First-principles data

Crystal; Space group; Method; Mean imaginary relative permittivity ε″ due to interband transitions in the 800–2500 nm range; ⟨σ_abs⟩/V over the 700–1350 nm band for a small sphere in H₂O [μm² per μm³]; ⟨σ_abs⟩/V over the 400–700 nm band for a small sphere in H₂O [μm² per μm³]
Ti3Cu2O; P4132; r2SCAN; 45.6; 5.5; 15.4
ScHfN2; P63/mmc, no. 194; r2SCAN; 21.3; 7.2; 27.5
SnV6O12; R-3, no. 148; r2SCAN; 3.9; 5.5; 4.8
PaMn2; P63/mmc, no. 194; r2SCAN; 59.7; 3.1; 11.4
Ti2TaN3; P63/mmc; r2SCAN; 53.0; 4.1; 30.7
CuPb2; P42/mnm, no. 136; r2SCAN; 30.0; 3.7; 10.2
Zr2CN; R-3m; r2SCAN; 2.3; 12.5; 22.8
CaPtSn; F-43m, no. 216; r2SCAN; 24.1; 6.2; 28.9